LiSiNO (space group Pca2₁, no. 29), neutral nitrogen monovacancy, 32-atom cell, from the pure elements by DFT-PBE → formation energy 5.28 eV
Mg₂ZnO₃(001) surface (space group I4/mmm, no. 139), 12.7 Å film by DFT-PBE (remark: doubtful: it includes the strain energy of another functional's geometry) → surface energy 0.80 J/m2
SnGe4Si (space group P3m1), neutral Sn-on-Si antisite, 54-atom cell, from the pure elements by vdW-DF-cx (remark: doubtful: it includes the strain energy of another functional's geometry) → formation energy -0.12 eV
Mg6CuSn (space group Amm2), In substituting for Mg (site 1 of 4), 4.17% In by DFT-PBE → lattice constant a 5.056 Å, lattice constant b 6.205 Å, lattice constant c 10.89 Å, mean distance from the doped site to its 12 nearest neighbours 3.181 Å, change in volume per atom 0.197 %
WMoSeSTe2, sheet by DFT-r2SCAN → mean electron effective mass 0.52 m_e
NaLaHfZrO₆ (space group I4̄, no. 82) by HSE06@PBE → computed band gap 5.88 eV
Al₄As₃P (space group P4̄3m, no. 215) by GW (G0W0@PBE) → computed band gap 1.91 eV
Ti3AlC (space group Pm-3m), La substituting for Ti, 1 in 24 by DFT-r2SCAN (remark: doubtful: it includes the strain energy of another functional's geometry) → substitution energy 3.52 eV
KHg₂(110) surface (space group Imma, no. 74), 11.2 Å film by DFT-PBE → mean distance to the nearest neighbour 3.292 Å, distance between the film's outermost nuclei 10.52 Å, shortest distance between two atoms 3.103 Å
Mg₃Sn₂SiN₆ (space group P31m, no. 157) by DFT-PBE → density 4.447 g/cm³, mean distance to the nearest neighbour 1.918 Å, lattice constant a 5.777 Å, lattice constant c 5.457 Å, mean distance from Sn to its 4 nearest neighbours 2.146 Å, mean distance from Si to its 4 nearest neighbours 1.801 Å
Ba₂Sb(100) surface (space group I4/mmm, no. 139), 10.6 Å film by DFT-PBE → density of states within about 0.2 eV of the Fermi level 0.620 states/eV per atom
Ga2Al3Sb5 (space group Cm), (010) surface, 6.6 Å film by PET-OMat-S (machine-learned potential) → surface energy 0.52 J/m2
HfZrS3Te (space group Cm), sheet, 3 layers by r²SCAN+D3(BJ) → mean distance to the nearest neighbour 2.599 Å, height between the outermost atoms 15.91 Å, mean spacing of the layers 6.297 Å
Mg₈SiGe₃ (space group Pm3̄m, no. 221) by DFT (LDA) → transverse speed of sound in a polycrystal 4.083 km/s, elastic Debye temperature 485.0 K
Nb3AlC2 (space group P63/mmc), neutral Al vacancy, 48-atom cell, from the pure elements by r²SCAN+D3(BJ) → formation energy 3.47 eV
MgGeO3 (space group C2/m) by DFT-PBE → mean electron effective mass 0.34 m_e
GeSi₇ (space group R3, no. 146), antimony substituting for germanium, 1 in 4 by DFT-PBEsol → substitution energy 0.56 eV
YRe₂GeC (space group Cmcm, no. 63) by rev-vdW-DF2 → computed band gap 0.00 eV
SrCdSnH₂ (space group P3m1, no. 156) by DFT-PBEsol → lowest optical phonon at the zone centre (negative if imaginary) 90.46 cm⁻¹
α-SnS (space group Pnma, no. 62) by DFT-PBEsol (remark: doubtful: it includes the strain energy of another functional's geometry) → formation energy -0.48 eV/atom; vs lab value: formation enthalpy -101.8 kJ/mol (298 K)
ScGe2SbS5 (space group P3m1) by PET-OMat-S (machine-learned potential) (remark: doubtful: it includes the strain energy of another functional's geometry) → formation energy -0.66 eV/atom
Ga₄Lu₃InO₁₂ (space group R3, no. 146) by SevenNet-l3i5 (machine-learned potential) → volume 12.2 Å³/atom
PdPtTe2 (space group R3m), As substituting for Te (next to 3 Pt), 12.5% As by rev-vdW-DF2 → density of states within about 0.4 eV of the Fermi level 0.501 states/eV per atom
NiCuZn₂ (space group Pmmm, no. 47), iron substituting for nickel, under -2.4% of biaxial strain in the (010) plane ({001} on the underlying tetragonal axes), 1 in 8 by DFT-PBE → lattice constant a 2.633 Å, lattice constant b 3.578 Å, lattice constant c 5.303 Å, mean distance from the doped site to its 12 nearest neighbours 2.600 Å, change in volume per atom 0.548 %